tetragonal Ag2CuNTe4 in P-42_1m; HSEsol (remark: doubtful: it includes the strain energy of another functional's geometry); energy relative to the I-4 order: 3.644 meV/atom